Simulation summary

Task: estimate the rev-vdW-DF2 result for an ordered monolayer of C6H6O (R-OH → RO* + H*, R = phenyl, H* on a surface anion) on clean (10-10) facet of AlN (4.32 molecules per nm², 2 per cell).
Answer: mean number of bonds to the surface 1.5 per molecule, mean bond length from the molecule's O to the surface's Al 1.79 Å and bond length from the molecule's C to the surface's Al 2.21 Å